First-principles data

(0001) LaF3 surface, ligand transfer F* + SnCl4 → Cl* + SnFCl3, which hands Cl to a top La atom (originally bonded to 9 F), surface unit cell of 1.33 nm² by r²SCAN+rVV10 -> TS Bader partial charge on the reacting La atom 2.33 e, TS Bader partial charge on the reacting F atom -0.80 e, TS Bader partial charge on the reacting Sn atom 2.35 e, TS Bader partial charge on the reacting Cl atom -0.69 e
hydroxylated α-cristobalite SiO2(101) with 4.9 single silanols per nm², reaction O-La(iPrCp)2* + O3 → O-La(iPrCp)(iPrCpO3)* (oxidant's insertion; following O-H* + La(iPrCp)3 → O-La(iPrCp)2* + iPrCpH; the grafted La is bonded to two O and two OH of the surface), surface cell area 1.63 nm² by r²SCAN+rVV10 (remark: the reference surface relaxed to a lower form) -> QTAIM (Bader) charge of the reacting La atom at the transition state 2.01 e